bare Pt(111), surface Pt atom (bonded to 9 Pt, and to C of the adsorbate; 0.2 Å above the adsorbate-free surface's top heavy atom) beside the adsorbed product of the step InMe3 → InMe2* + Me*, coverage 0.94 per nm² | RPBE ΔSCF on r2SCAN+rVV10 geometries (remark: its lab check passed, but had no case like this; the program warned about the relaxation's electronic state; the product may have lower forms) | Pt 4f7/2 BE (vs. EF, one-point calibration to experiment) 71.45 eV | Pt 4f7/2 binding energy shift relative to the substrate peak 0.39 eV
reaction Co(iPr-dad)2* → Co(iPr-dad)* + iPr-dad* on Co/Si-terminated CoSi(100) precovered with 15.4 Si per nm², 1.56 nm² cell, iPr-dad: 1,4-diisopropyl-1,4-diazabutadiene | optB88-vdW//rev-vdW-DF2 (remark: the same calculation in rev-vdW-DF2 missed its lab check on clean surfaces' barriers; the surface itself rearranges; an adsorbed state may be short-lived; the barrier may be far too high, as the path may not begin at the reactant's lowest pose; the layer is metastable; only an estimate, as no saddle converged) | barrier height from the adsorbed reactant to the transition state 0.69 eV